Simulation summary

LDA run on Rb2KAg3Sb2 (space group R-3m), neutral Rb-on-K antisite, 32-atom cell, from the pure elements finished: defect formation energy = -0.1 eV
r2SCAN+D3(BJ)-ATM run on CuMoNb2 (space group P4/mmm, No. 123), neutral Nb on the Cu site (NbCu), 32-atom supercell, referenced to the pure elements finished: defect formation energy = 0.3 eV
MACE-MPA-0 (machine-learned potential) run on Ni3Pt4Fe2 (space group C2/m, No. 12), neutral missing Fe atom (VFe), 36-atom supercell, referenced to the pure elements finished: defect formation energy = 1.8 eV
HSE run on NbYO4 (space group P2/c, No. 13), neutral interstitial Nb (Nb_i), 24-atom supercell, referenced to the pure elements finished: defect formation energy = 3.2 eV
r2SCAN+SOC run on Hf6C3N2O (space group P-1, No. 2), neutral missing Hf atom (VHf) (next to 3 C and 3 N), 36-atom supercell, referenced to the pure elements (remark: doubtful: it includes the strain energy of another functional's geometry) finished: defect formation energy = 4.2 eV
r2SCAN+D3(BJ) run on KSnFBr2 (space group P21/m), neutral F interstitial, 30-atom cell, from the pure elements finished: defect formation energy = -1.7 eV
HSE run on Cu13Pd3 (space group Amm2, No. 38), neutral Pd on the Cu site (PdCu) (site 5 of 7), 32-atom host supercell, Pd-rich regime (remark: doubtful: it includes the strain energy of another functional's geometry) finished: defect formation energy = -0.1 eV
r2SCAN+SOC run on AlZn2Pt (space group P6_3/mmc, No. 194), neutral Pt on the Zn site (PtZn), 32-atom supercell, referenced to the pure elements (remark: doubtful: it includes the strain energy of another functional's geometry) finished: defect formation energy = -0.4 eV
r2SCAN+SOC run on Sr3RhIn3Sn2 (space group P31m), neutral Sn vacancy, 27-atom cell, from the pure elements (remark: doubtful: it includes the strain energy of another functional's geometry) finished: defect formation energy = 1.0 eV
optB86b-vdW run on Co9WNbTa (space group Amm2, No. 38), neutral Ta on the Co site (TaCo) (next to 8 Co, 2 Nb, 1 Ta and 1 W), 24-atom supercell, referenced to the pure elements (remark: doubtful: it includes the strain energy of another functional's geometry) finished: defect formation energy = 1.6 eV
PET-OMat-S (machine-learned potential) run on PtPd9Ag2 (space group P4/mmm), neutral Ag vacancy, 24-atom cell, from the pure elements finished: defect formation energy = 1.4 eV
AM05 run on Pb6S2Se3Te (space group P-3m1), neutral Se vacancy (site 1 of 2), 48-atom cell, from the pure elements (remark: doubtful: it includes the strain energy of another functional's geometry) finished: defect formation energy = 2.3 eV
vdW-DF2 run on AlInSe3 (space group Cmc2_1, No. 36), neutral In on the Al site (InAl), 30-atom supercell, referenced to the pure elements (remark: doubtful: it includes the strain energy of another functional's geometry) finished: defect formation energy = 1.9 eV
optB86b-vdW run on Cu7Au (space group Fm-3m, No. 225), neutral Cu on the Au site (CuAu), 32-atom host supercell, Cu-rich regime (remark: doubtful: it includes the strain energy of another functional's geometry) finished: defect formation energy = -0.1 eV
r²SCAN run on AgK2Fr3Sb2 (space group R-3m, No. 166), neutral missing K atom (VK), 32-atom supercell, referenced to the pure elements finished: defect formation energy = 1.4 eV
GGA-PBEsol run on Nb4Ta2As3P3 (space group Imm2, No. 44), neutral missing Ta atom (VTa) (next to 2 As and 4 P), 48-atom supercell, referenced to the pure elements finished: defect formation energy = 4.1 eV
HSE run on Ta2Fe3Sn (space group P63/mmc), neutral Ta vacancy, 36-atom cell, from the pure elements (remark: doubtful: it includes the strain energy of another functional's geometry) finished: defect formation energy = 2.9 eV
LDA run on Ru3V2 (space group I4/mmm, No. 139), neutral missing Ru atom (Va_Ru) (4-fold site), 25-atom host supercell, V-rich regime (remark: doubtful: it includes the strain energy of another functional's geometry) finished: defect formation energy = 1.5 eV
mBEEF run on Cu2YBaGe2 (space group P-3m1, No. 164), neutral Ba on the Y site (BaY), 24-atom supercell, referenced to the pure elements (remark: doubtful: it includes the strain energy of another functional's geometry) finished: defect formation energy = 2.9 eV
r2SCAN+rVV10+SOC run on MgTiPtPd (space group F-43m), neutral Pt vacancy, 32-atom cell, from the pure elements (remark: doubtful: it includes the strain energy of another functional's geometry) finished: defect formation energy = 2.7 eV
SevenNet-0 (machine-learned potential) run on Ge5Si2C (space group Cm, No. 8), neutral missing Ge atom (VGe) (site 2 of 5), 32-atom supercell, referenced to the pure elements finished: defect formation energy = 0.5 eV
HSE run on Mo2Ti3Si3 (space group Amm2, No. 38), neutral missing Si atom (VSi) (site 3 of 4), 32-atom supercell, referenced to the pure elements (remark: doubtful: it includes the strain energy of another functional's geometry) finished: defect formation energy = 3.9 eV
GGA-PBEsol run on SrLaY2Co (space group P4/mmm), neutral Sr vacancy, 30-atom cell, from the pure elements finished: defect formation energy = 1.2 eV
GGA-PBEsol run on FeLaSi2 (space group P2_1/m, No. 11), neutral B at an interstitial site (B_i), 32-atom supercell, referenced to the pure elements finished: defect formation energy = 1.7 eV
GGA-PBEsol run on CdAg3RbC6N6 (space group P312, No. 149), neutral Cd on the Ag site (CdAg), 34-atom supercell, referenced to the pure elements finished: defect formation energy = 0.7 eV
r2SCAN+D3(BJ)-ATM run on orthorhombic Ga2Se3, neutral missing Se atom (VSe) (3-fold site), 45-atom host supercell, Se-rich regime (remark: doubtful: it includes the strain energy of another functional's geometry) finished: defect formation energy = 3.3 eV
PET-OMat-S (machine-learned potential) run on ZnBa2S3 (space group Pnma, No. 62), neutral missing Zn atom (VZn), 48-atom supercell, referenced to the pure elements finished: defect formation energy = 3.3 eV
SevenNet-0 (machine-learned potential) run on TiGe3O8 (space group P2/m, No. 10), neutral missing Ti atom (VTi), 48-atom supercell, referenced to the pure elements finished: defect formation energy = 14.9 eV
r²SCAN run on PdFr2H6 (space group Fm-3m, No. 225), neutral interstitial H (H_i), 36-atom supercell, referenced to the pure elements finished: defect formation energy = 2.2 eV
PET-OMat-S (machine-learned potential) run on AlGaS3 (space group R32, No. 155), neutral missing S atom (VS) (site 1 of 2), 70-atom supercell, referenced to the pure elements finished: defect formation energy = 1.9 eV
r²SCAN run on rhombohedral NbKO3 (space group R3m, No. 160), neutral missing O atom (VO), 35-atom supercell, referenced to the pure elements finished: defect formation energy = 5.3 eV
GGA-PBEsol run on Ga6Fe6Y (space group Immm, No. 71), neutral Y on the Fe site (YFe) (site 1 of 2), 26-atom supercell, referenced to the pure elements finished: defect formation energy = 2.5 eV